{"formula": "an O vacancy with added H and F near the interface of amorphous Al2O3 on amorphous SiO2", "case": "0.6 Å into the amorphous Al2O3 from interface 1", "xc": "r2SCAN", "remark": "one site in one model; shallow levels aren't counted; includes a wider rearrangement of the stack", "most stable defect charge state with the Fermi energy at the amorphous Al2O3 valence-band edge [e]": 2, "q(E_F = E_CBM), a-Al2O3 [e]": 0.00}